Calculated properties

- ZnBe4SSe4 [#119]: DD-r2SCANH calculated lowest direct band-gap energy E_dir 3.952 eV
- Ag2CdZn3AlGaS8 [#1]: BLYP+D3 enthalpy of formation -1.1 eV per atom
- Ni3SeO5 [#146]: PBEsol+U+SOC largest atomic spin magnetic moment 1.777 μ_B, largest single-atom μ_orb (magnitude) 0.204 μ_B
- Pt3TeS2Se3 [#8]: vdW-DF3-opt1 (remark: doubtful: it includes the strain energy of another functional's geometry) enthalpy of formation -0.4 eV per atom
- Cu3Co [#221]: PBEsol+DMFT calculated band gap 0.0 eV
- RbK2ReO4 [I-4], +0.8% biaxial strain in the (001) plane: SevenNet-0 (machine-learned potential) V/N 21 Å³/atom
- Ba3Sr2N2S2 [Cm]: r2SCAN+SOC electron band mass 0.37 m_e
- Ge (germanium), at 2 GPa: HSE06 calculated band gap 0.9 eV
- Ba2Ag5LaSe5S [#8]: r2SCAN V/N 26 Å³/atom
- InGa4AlN6 [P3m1]: PET-MAD-S 1.6 (machine-learned potential) elastic stiffness coefficient c44 79.86 GPa, ν_VRH 0.273, Vickers hardness (empirical model) 14.74 GPa, aggregate compressional wave velocity V_P 7.290 km s⁻¹, aggregate shear-wave velocity V_S 4.074 km s⁻¹, Debye characteristic temperature from elastic data 591.9 K
- TaGe2 (tantalum digermanide) [#129]: r2SCAN unit-cell parameter a 3.546 Å, lattice constant c 8.063 Å, D_calc 10.69 g/cc, average nearest-neighbor distance 2.665 Å [expt.: TaGe2 (CrSi2 type, P6222): density = 11.28 g/cm³ (pycnometric)]
- ScInW2O8 [#164], at 2 GPa: PBEsol (remark: without LO-TO splitting) highest optical phonon frequency at Γ 1010 cm^-1
- AgMg2AlO4 [#121]: rVV10 calculated band gap 1.1 eV
- Ra2AuInO4 [#123]: HSE06 calculated band gap 2.7 eV
- InAlS3 [#155]: PET-OMAD-S (machine-learned potential) K_0 89 GPa
- Mg2C3 (dimagnesium tricarbide) [#12], +1.5% biaxial strain in the (100) plane: HSE06 V/N 11 Å³/atom